Calculated properties

According to MACE-MPA-0 (machine-learned potential), tetragonal LiBa2CuO4 (P4/mmm) (using the LiSr2CuO4 cell parameters) has a bulk modulus of 136 GPa.
According to PBEsol, tetragonal VAg3 (I4/mmm) (remark: not the ground state) has a bulk modulus of 115 GPa.
According to PET-OMat-S (machine-learned potential), ScCu4Sb2 (P42/mnm) has a bulk modulus of 92 GPa.
At the SevenNet-l3i5 (machine-learned potential) level, tetragonal Ni5InP (P4/mmm) shows a bulk modulus of 167 GPa.
According to MACE-MPA-0 (machine-learned potential), monoclinic Zn2Sn2SiO8 (C2/m) has a bulk modulus of 69 GPa.
According to PBEsol, rhombohedral CuGaSi2O6 (R3) has a bulk modulus of 207 GPa.
At the SevenNet-0 (machine-learned potential) level, orthorhombic Nb2Ga3Si (Fddd) shows a bulk modulus of 173 GPa.
According to PET-MAD-S 1.6 (machine-learned potential), TaW4MoN6 (P3m1) has a bulk modulus of 281 GPa.
At the PET-OMat-S (machine-learned potential) level, monoclinic Ca2Cu3PdGe2P2 (C2) shows a bulk modulus of 88 GPa.
According to PET-OMat-S (machine-learned potential), RhCuSn3 (I4mm) has a bulk modulus of 65 GPa.
According to MACE-MPA-0 (machine-learned potential), NaCl-type AlP has a bulk modulus of 96 GPa. Experimentally, AlP (F-43m) has a bulk modulus of 95 GPa.
According to r2SCAN, tetragonal Cs2Rb2Mg4Sb3As (I4mm) has a bulk modulus of 20 GPa.